At the PBE level, Ge3C [No. 156] shows a density of 4.918 g/cm³, a mean distance to the nearest neighbour of 2.198 Å, a lattice constant a of 3.824 Å, a lattice constant c of 12.26 Å and a mean distance from the C site to its 4 nearest neighbours of 2.178 Å.
According to PBE, cristobalite-type BAsO4 [I-4] has a density of 3.458 g/cm³, a mean distance to the nearest neighbour of 1.519 Å, a lattice constant a of 4.577 Å, a lattice constant c of 6.862 Å and a mean distance from the B site to its 4 nearest neighbours of 1.480 Å. Measurements on it find a density of 3.64 g/cm³ (tetragonal, 298 K) and a = 4.468, c = 6.81 Å (H0_7).
According to PBEsol, MnNiH4 [P4/mmm] has a density of 5.785 g/cm³, a mean distance to the nearest neighbour of 1.754 Å, a lattice constant a of 2.870 Å, a lattice constant c of 4.102 Å and a mean distance from the H site to its first shell of neighbours of 1.750 Å.
According to PBE, AlTaO4 [Cmc21] has a density of 6.142 g/cm³, a mean distance to the nearest neighbour of 1.851 Å, a lattice constant a of 3.635 Å, a lattice constant b of 16.12 Å, a lattice constant c of 5.018 Å and a mean distance from the Al site to its 9 nearest neighbours of 2.430 Å. When AlTaO4 (alumotantite, Pbcn) is measured, the density is 7.47 g/cm³.
According to PBE, NbBa2YO6 [No. 123] has a density of 5.904 g/cm³, a mean distance to the nearest neighbour of 2.230 Å, a lattice constant a of 4.272 Å, a lattice constant c of 8.514 Å and a mean distance from the Y site to its 4 nearest neighbours of 2.136 Å. Measurements on NbBa2YO6 (Fm-3m) find a density of 6.11 g/cm³.
At the r2SCAN level, Al3AsS3 [No. 160] shows a density of 2.992 g/cm³, a mean distance to the nearest neighbour of 2.444 Å, a lattice constant a of 7.644 Å, a lattice constant c of 8.295 Å and a mean distance from the Al site to its 3 nearest neighbours of 2.516 Å.
According to PBE, TaLaMg2O6 [No. 148] has a density of 5.876 g/cm³, a mean distance to the nearest neighbour of 2.061 Å, a lattice constant a of 5.614 Å, a lattice constant c of 14.43 Å and a mean distance from the Mg site to its 3 nearest neighbours of 2.037 Å.
At the r2SCAN level, Hf2ZrPb3O9 [No. 65] shows a density of 9.437 g/cm³, a mean distance to the nearest neighbour of 2.185 Å, a lattice constant a of 5.863 Å, a lattice constant b of 17.64 Å, a lattice constant c of 4.130 Å and a mean distance from the Hf site to its 6 nearest neighbours of 2.068 Å.